{"compound": "rhombohedral ZnNi3O7", "space_group": "#148", "system": "substitutional nitrogen on the oxygen site (N_{O}) (next to 3 Ni), on 1 of 28 sublattice sites", "method": "PBEsol", "substitution energy E_sub [eV]": 3.3}
{"compound": "tetragonal NiRuW2", "space_group": "#123", "method": "SOGGA", "N(E) within ~0.4 eV of E_F [states/eV per atom]": 0.597}
{"compound": "trigonal Ru3Zr2Hf", "space_group": "#164", "system": "(10-10)-oriented surface, 11.8 Å thick", "method": "PBEsol", "surface energy per unit area [J/m2]": 2.6}
{"compound": "tetragonal Ga6IrBa", "space_group": "#123", "system": "neutral gallium-site vacancy (V_{Ga}) (next to 5 Ga), 32-atom host supercell", "method": "r2SCAN", "N(E) within ~0.4 eV of E_F [states/eV per atom]": 0.424}
{"compound": "orthorhombic RuV2", "space_group": "#63", "system": "(010)-oriented surface, 12.6 Å thick", "method": "r2SCAN", "work function [eV]": 4.6}
{"compound": "tetragonal Li2RbF3", "space_group": "#139", "method": "PBEsol", "remark": "doubtful", "direction-averaged hole mass m_h (harmonic mean) [m0]": 2.202}
{"compound": "tetragonal Ag2Pd", "space_group": "#139", "system": "(001)-oriented surface, 11.8 Å thick", "method": "PBEsol", "calculated VBM–CBM gap [eV]": 0.0}
{"compound": "tetragonal AlTa", "space_group": "#141", "system": "(001)-oriented surface, 10.7 Å thick", "method": "r²SCAN+SOC", "N(E) within ~0.2 eV of E_F [states/eV per atom]": 0.524}